Crystal; Space group; Case; Theory; Remark; Result
In3As2Sb; Pm, No. 6; neutral Sb_{In} (site 1 of 6), 24-atom supercell, referenced to the pure elements; PBE; doubtful; defect formation energy 1.30 eV
orthorhombic Sb2Se3; Pnma, No. 62; As_{Se} (3-fold site), 1-in-24 replacement; r2SCAN+D3(BJ); -; "lattice constant a 12.13 Å; lattice constant b 3.974 Å; lattice constant c 11.44 Å; mean distance from the doped site to its 3 nearest neighbours 2.695 Å; change in volume per atom -0.454 %"
LaFe2Si2; I4/mmm; (100) surface, 6.1 Å film; LDA; doubtful; work function 4.13 eV
B6PN5; P31m, No. 157; -; r2SCAN; -; "mean electronic relative permittivity 5.403; long-wavelength refractive index (mean over directions) 2.324; birefringence (extraordinary less ordinary index) 0.041"
Fe2PtNi3; P4/mmm; (110) surface, 7.3 Å film; WC; -; net moment 1.32 μB/atom
rhombohedral Sb; R-3m; Pb substituting for Sb, under -1% of biaxial strain in the (0001) plane, 12.5% Pb; PBE; -; density of states within about 0.4 eV of the Fermi level 0.334 states/eV per atom
Ti2Ta2PN3; I4/mmm, No. 139; -; SevenNet-0 (machine-learned potential); -; highest zone-centre vibration of the computed cell 549.8 cm⁻¹
InCuSe2; R3m, No. 160; I_{Se} (next to 1 Cu and 3 In), doped with 25% iodine; PBE; -; "lattice constant a 4.119 Å; lattice constant c 23.03 Å; mean distance from the doped site to its 4 nearest neighbours 3.119 Å; change in volume per atom 10.89 %"